First-principles data

With r²SCAN, we obtain for triclinic AgLiCdSiSe3S (No. 1) a mass density of 4.567 g/cm3, an average nearest-neighbor distance of 2.333 Å, a lattice parameter a of 5.710 Å, a cell length b of 5.731 Å, a unit-cell parameter c of 7.048 Å and an average distance d_avg from S to the 4 nearest atoms of 2.417 Å. With GGA-PBEsol, we obtain for monoclinic Cd4Zn2SeS3Te2 (No. 8) a mass density of 5.302 g/cm3, an average nearest-neighbor distance of 2.534 Å, a lattice parameter a of 22.14 Å, a cell length b of 4.179 Å, a unit-cell parameter c of 7.236 Å and a lattice parameter β (conventional cell) of 109.0 deg. Calculations on monoclinic La2Sc2N2O3 (No. 8) with HSE yield a mass density of 5.197 g/cm3, an average nearest-neighbor distance of 2.182 Å, a lattice parameter a of 11.33 Å, a cell length b of 3.340 Å, a unit-cell parameter c of 8.919 Å and a lattice parameter β (conventional cell) of 122.9 deg. With GGA-PBEsol, we obtain for CdHgZn2S4 (I-4) a mass density of 5.408 g/cm3, an average nearest-neighbor distance of 2.377 Å, a lattice parameter a of 5.631 Å, a unit-cell parameter c of 11.08 Å, an average distance d_avg from Hg to the 4 nearest atoms of 2.545 Å and an average distance d_avg from Cd to the 4 nearest atoms of 2.522 Å.